Computed values

1. FeKO3 (space group R3): LDA+U net magnetization 0.00 μB per atom
2. FeO6OsSr (space group P312): PBEsol+U+SOC (remark: doubtful) net magnetization 0.14 μB per atom
3. rhombohedral La2MnNiO6: mBEEF net magnetization 0.50 μB per atom [measured: La2MnNiO6 (double perovskite, P21/c): saturation moment per atom 0.496 μB (ceramic, low temperature)]
4. Bi2CoO6 (space group P-31m), uniaxial strain ∥ [0001]: +2.4%, transverse dimensions constant: r2SCAN+rVV10 net magnetization 0.34 μB per atom
5. Mn2RuC6As6 (space group P-31m): PBEsol net magnetization 0.67 μB per atom
6. AgCr4NiSe8 (space group F-43m): LDA (remark: doubtful) net magnetization 0.67 μB per atom
7. CdI2-type vanadium(II) iodide (space group P-3m1), -1.5% [1-100] uniaxial strain: GAM net magnetization 1.00 μB per atom
8. F6PdRu (space group R-3), -1% equibiaxial strain in (0001): HSE06 net magnetization 0.50 μB per atom